Simulation summary

Formula  Space group  Case  Theory  Remark  Result
cubic ordered CdTe0.75Se0.25  P-43m, cubic  -  r2SCAN+rVV10  -  magnetic moment 0.00 Bohr magnetons per atom
C49 TiGe2  -  -  PBEsol  -  modulus of elasticity in shear 82 GPa; E-modulus 199 GPa
monoclinic NaAgBeSiS4  Pc, monoclinic  -  r2SCAN  -  calculated density 3.09 g/cm3; E_compound − E_competing phases 33 meV/atom; cohesive energy of the solid 3.93 eV per atom
Cs24Th11PoSe36  Cm  -  HSEsol  -  E_f -1.66 eV per atom
rhombohedral Sr2Ca2Ni13  R-3m, rhombohedral  -  r2SCAN  -  calculated density 6.26 g/cm3; E_compound − E_competing phases 64 meV/atom; cohesive energy of the solid 4.02 eV per atom; electronic density of states at the Fermi level N(EF) 0.76 per eV per atom
orthorhombic ZnSiN2  Pna21  -  HSE06  -  E_f -0.88 eV per atom
rhombohedral Hf4TaC5  R-3m, rhombohedral  -  PBEsol  -  modulus of elasticity in shear 205 GPa; E-modulus 490 GPa
orthorhombic La2FeB10 (120) surface  Pbam, orthorhombic  -  r2SCAN  -  surface energy per unit area 2.58 J m⁻²
AgBi2Te4  R-3m  (0001) surface  RPBE  -  CO adsorption energy (RPBE) -0.01 eV; COOH adsorption energy (RPBE) 0.40 eV; difference in adsorption energies ΔΔE_ads(CO − COOH) at the RPBE level -0.41 eV
CsBa3I6  P21/m  -  r2SCAN+rVV10  -  E_f -1.90 eV per atom
monoclinic SrPbV2O8  C2/c, monoclinic  -  r2SCAN+U  -  E_f -2.27 eV per atom
rhombohedral LaY3O6  R3, rhombohedral  -  HSE06  -  theoretical minimum direct band gap 5.99 eV
Ta3VO  Cm  (110) surface  r2SCAN  -  surface energy per unit area 2.11 J m⁻²
triclinic Zn7TlInGe7As16  P1, triclinic  -  HSE06  -  theoretical Eg 0.71 eV
monoclinic Ca5Y2O8 (221) surface  C2/m, monoclinic  -  r2SCAN  -  surface energy per unit area 0.82 J m⁻²
cubic Er4Rh3Pt9  Pm-3m, cubic  -  r2SCAN  4f moments left out; the magnetic order is undecided  max. atomic moment 0.30 μ_B; saturation magnetization 0.06 T; absolute spin polarisation at the Fermi level 8 %; energy by which FM order is favored over the best competing order 4 meV per magnetic atom
K2La4O4Te3  I4/mmm  -  r2SCAN  -  cell volume per atom 25.0 Å3/atom
cubic ScHf3Co2  Fd-3m, cubic  neutral Sc monovacancy (V_{Sc})  r2SCAN  -  net magnetic moment of the vacancy supercell relative to the pristine supercell 1.87 μ_B
Y3IrC  Cmcm  -  r2SCAN  -  calculated density 7.37 g/cm3; E_compound − E_competing phases 89 meV/atom; cohesive energy of the solid 5.98 eV per atom; electronic density of states at the Fermi level N(EF) 0.55 per eV per atom
rhombohedral LaHf2NbN4  R-3m, rhombohedral  -  PBEsol  -  calculated density 10.82 g/cm3; E_compound − E_competing phases 53 meV/atom; electronic density of states at the Fermi level N(EF) 0.35 per eV per atom
Tl2WO4  P-1  -  r2SCAN+rVV10  -  cell volume per atom 18.4 Å3/atom
Zn2PdO4  P4122  -  the study of doping limits (r2SCAN, against HSE06's band edges)  -  Fermi-level limit for hole doping, measured upward from the top of the valence band 1.33 eV; n-type pinning energy below the CBM 0.33 eV; minimum of the electron and hole doping limits 0.33 eV
monoclinic Ga20Nb4SiO40  C2/m, monoclinic  -  r2SCAN  -  calculated density 5.53 g/cm3; E_compound − E_competing phases 32 meV/atom; cohesive energy of the solid 5.32 eV per atom
orthorhombic BaNb2O4  Cmm2, orthorhombic  -  r2SCANh  -  magnetic moment 0.00 Bohr magnetons per atom